DFT results

monoclinic HfO<sub>2</sub> (P2<sub>1</sub>/c), As replacing Hf, net spin 1 μB at charge -2 and 0 μB at charge -3
functional: r2SCAN
remark: one charge is never the lowest (negative U); the same atoms are lower as another defect; such barriers missed their lab check, and real ones can be far lower
classical capture barrier from the configuration-coordinate curves (electron capture at charge -2): 0.17 eV
Marcus capture barrier (electron capture at charge -2): 0.15 eV